First-principles data

Pb2ZrTiO6 (R3m), interstitial P
functional: hybrid DFT (HSE06)
remark: the guest may have taken a host atom's site
shortest P–Ti separation, defect charge -3: 2.38 Å